First-principles data

Task: estimate the r2SCAN result for Hf5 Ti1 (space group Imm2).
Answer: formation energy per atom 0.03 eV/atom

Q: What does r2SCAN+U give for Fe5Si3O12 (space group Cc)?
A: The formation energy per atom is -2.24 eV/atom.

Q: What does r2SCAN give for Pt2Cu (space group Cmcm)?
A: The average Bader volume of Pt is 16.2 Å3 and the average Bader volume of Cu is 10.1 Å3.

Task: estimate the r2SCAN result for Mn1 Ni1 Pt1 Ta1 (space group Pmmm).
Answer: average volume per atom 13.8 Å3/atom

Q: What does HSE06 give for Ca1 Li2 Se4 Si1 (space group I-42m)?
A: The calculated energy gap is 2.74 eV.

Q: What does r2SCAN+U give for F16 Mn7 (space group R-3)?
A: The effective mass of conduction electrons within the a–b plane is 19 mₑ.

Q: What does r2SCAN+rVV10 give for As1 Sn3 (space group Pmm2)?
A: The unscreened Drude plasma energy is 6.29 eV, the smallest principal value of unscreened ħω_p is 5.40 eV, the energy of the lowest-lying plasmon is 14.69 eV, the −Re(ε)/Im(ε) at a wavelength of 633 nm is 0.85, the solar absorptance of an opaque sample is 25 % and the daylight transmission at 10 nm thickness is 14 %.

Task: estimate the r2SCAN+rVV10 result for Br1 I5 Tl6 (space group C2/m).
Answer: electron effective mass m* 0.32 mₑ